With PBEsol on HSE06 geometries, we obtain for a Hf dopant on an Al site (Hf(Al)) in w-aluminium nitride (charge 0, spin 1/2, about Cs symmetry, nucleus: N with 3 Al at 1.87 to 1.90 Å and 1 Hf at 2.12 Å, 2.12 Å from the atom with the most spin) a ¹⁴N isotropic hyperfine coupling constant of 18.1 MHz, a dipolar hyperfine coupling T of ¹⁴N (A∥ = A_iso + 2T) of 1.24 MHz, a C_Q(¹⁴N) of -0.68 MHz and a ∫(ρ↑ − ρ↓) dV over the atom's Voronoi cell of 0.035 electrons.
With HSE06, we obtain for the Cd–Cd complex (Cd(Ga)–Cd(Ga)) in wurtzite gallium mononitride (P63mc) (charge +1, spin 3/2, about C1 symmetry, nucleus: N with 3 Ga at 1.94 to 1.96 Å and 1 Cd at 2.23 Å, 3.6 Å from the atom with the most spin) a ¹⁴N isotropic hyperfine coupling constant of 6.03 MHz, a dipolar hyperfine coupling T of ¹⁴N (A∥ = A_iso + 2T) of 8.32 MHz, a C_Q(¹⁴N) of 3.59 MHz, a quadrupole asymmetry parameter of 0.03, a ∫(ρ↑ − ρ↓) dV over the atom's Voronoi cell of 0.522 electrons and a s-projected spin magnetization within the atom's PAW sphere of 0.013 electrons.
With HSE06, we obtain for a Ni dopant on a B site (Ni(B)) in c-boron nitride (charge +1, spin 1, about Cs symmetry, nucleus: N with 3 B at 1.53 to 1.55 Å and 1 Ni at 1.77 Å, 1.77 Å from the atom with the most spin) a ¹⁴N isotropic hyperfine coupling constant of 9.37 MHz, a dipolar hyperfine coupling T of ¹⁴N (A∥ = A_iso + 2T) of 7.21 MHz, a C_Q(¹⁴N) of 0.43 MHz, a quadrupole asymmetry parameter of 0.02, a ∫(ρ↑ − ρ↓) dV over the atom's Voronoi cell of 0.250 electrons and a s-projected spin magnetization within the atom's PAW sphere of 0.010 electrons.